Calculated properties

DD-r2SCAN run on baddeleyite-type hafnium oxide, nearest-neighbor C_{O}–V_{O} pair, on the O site with 4 Hf neighbours at a mean 2.20 Å and the O site with 4 Hf neighbours at a mean 2.20 Å, net spin 1 μB at charge -1 and 0 μB at charge -2, in a metastable form at charge -1 finished: charge-state transition level (2-/-) referenced to the VBM = 4.90 eV, charge-state transition level (2-/-) under the CBM = 1.68 eV
DD-r2SCAN run on zincblende indium phosphide, nearest-neighbor O_{P}–Sn_{In} pair, in its lowest form at each charge (remark: the pair may not be bound) finished: charge-state transition level (0/2+) referenced to the VBM = 0.45 eV, ∂(ε(+2/0) − E_VBM)/∂P = -25 meV/GPa, shift per unit pressure of the (+2/0) trap depth measured from the conduction band edge, E_C − E_T = 113 meV/GPa
G0W0@r2SCAN + r2SCAN relaxation energies run on α-AlF3 [R-3c], Bi on Al's site (remark: spin-orbit coupling matters here, and is left out; an unsure finite-size correction; the carriers may be the host's own; a charge may not be stable; the host's gap may be too narrow; not converged with the cell's size; not checked against measurements) finished: charge-state transition level (+/2+) referenced to the VBM = 2.89 eV
r2SCAN with HSE06 band edges + a polaron self-interaction correction run on HfZrO₄ (HZO) [No. 4], Ca_{Zr} center, an ordered alloy (remark: a charge may not be stable; the host's gap may be too narrow; the carriers probably lie mostly on the host's atoms) finished: charge-state transition level (2-/-) referenced to the VBM = 1.04 eV, charge-state transition level (2-/-) under the CBM = 4.66 eV
hybrid DFT (HSE06) run on alpha-quartz SiO2 [P3221], Zr on Si's site next to interstitial O, in its lowest form at each charge (remark: not checked against measurements) finished: charge-state transition level (2-/-) referenced to the VBM = 4.07 eV
hybrid DFT (HSE06) run on zinc-blende GeSi [F-43m], K on Ge's site (remark: not converged with the cell's size) finished: charge-state transition level (-/0) referenced to the VBM = 0.70 eV, charge-state transition level (-/0) under the CBM = 0.39 eV
DFT (r2SCAN) run on C [Fd-3m], Mg on C's site next to S on C's site, in its lowest form at each charge finished: charge-state transition level (0/+) referenced to the VBM = 0.70 eV, ∂(ε(+1/0) − E_VBM)/∂P = 4 meV/GPa, shift per unit pressure of the (+1/0) trap depth measured from the conduction band edge, E_C − E_T = 1 meV/GPa
r2SCAN with HSE06 band edges run on α-quartz germanium dioxide, Se_{O} center (remark: an unsure finite-size correction; a charge may not be stable; the host's gap may be too narrow) finished: charge-state transition level (2+/3+) referenced to the VBM = 1.35 eV, charge-state transition level (2+/3+) under the CBM = 4.13 eV
DD-RSH-CAM run on diamond cubic silicon, Nb_{Si} center (remark: less sure for a partly filled d or f shell) finished: charge-state transition level (0/+) referenced to the VBM = 0.36 eV; vs observed: Si (Fd-3m): defect level below the conduction band 0.62 eV (for Nb, donor, Nb implanted, junction space-charge techniques)
DD-r2SCAN run on α-gallium nitride, nearest-neighbor Al_{Ga}–Zn_{Ga} pair, net spin 1 μB at charge 0 and 0 μB at charge -1 finished: charge-state transition level (-/0) referenced to the VBM = 0.59 eV, charge-state transition level (-/0) under the CBM = 3.10 eV
DD-RSH-CAM run on MgZn3Se4 [P-43m], interstitial Cr, an ordered alloy (remark: a lower state may be missing; less sure for a partly filled d or f shell; this method missed its lab check) finished: charge-state transition level (+/2+) referenced to the VBM = 1.50 eV, charge-state transition level (+/2+) under the CBM = 1.88 eV
hybrid DFT (HSE06) run on FeSi-type ruthenium monosilicide, Mnᵢ center (remark: an unsure finite-size correction; a lower state may be missing; spin-orbit coupling matters here, and is left out; less sure for a partly filled d or f shell; a charge may not be stable; this method missed its lab check) finished: charge-state transition level (+/2+) referenced to the VBM = 0.28 eV, charge-state transition level (+/2+) under the CBM = 0.46 eV, charge-state transition level (0/+) referenced to the VBM = 0.31 eV, charge-state transition level (0/+) under the CBM = 0.43 eV, charge-state transition level (-/0) referenced to the VBM = 0.63 eV, charge-state transition level (-/0) under the CBM = 0.11 eV